Calculated properties

Task: estimate the DFT-PBE result for AgInSn (space group Cm) (+2% biaxial strain in the (010) plane).
Answer: a-axis lattice constant 11.34 Å, lattice parameter b 4.138 Å, c-axis length 3.191 Å, density 7.835 g/cm3, mean NN distance 3.085 Å and shortest Ag–X distance (X in the first shell) 3.080 Å

Task: estimate the DFT-PBEsol result for CoNi2Cu2 (space group R-3m).
Answer: a-axis lattice constant 2.471 Å, c-axis length 30.43 Å, density 9.394 g/cm3 and mean NN distance 2.448 Å

Q: What does DFT-PBEsol give for Cr2Te3 (space group R-3, #148) (-1% biaxial strain in the (11-20) plane)?
A: The a-axis lattice constant is 6.730 Å, the c-axis length is 17.74 Å, the density is 6.912 g/cm3, the mean NN distance is 2.673 Å, the shortest Cr–X distance (X in the first shell) is 2.667 Å and the longest Cr–neighbour distance in the first coordination sphere is 3.026 Å.
In the lab, unstrained Cr2Te3 (P-31c) shows a density of 7 g/cm³.

Task: estimate the DFT-PBEsol result for YH3 (space group Fm-3m).
Answer: a-axis lattice constant 5.101 Å, density 4.600 g/cm3, mean NN distance 2.209 Å, shortest H–X distance (X in the first shell) 2.209 Å and longest H–neighbour distance in the first coordination sphere 2.209 Å
In the lab, it shows a = 5.28 Å (fcc, high-pressure phase, extrapolated to ambient pressure, X-ray diffraction). In the lab, YH3 (hexagonal, P-3c1) shows a density of 3.946 g/cm³.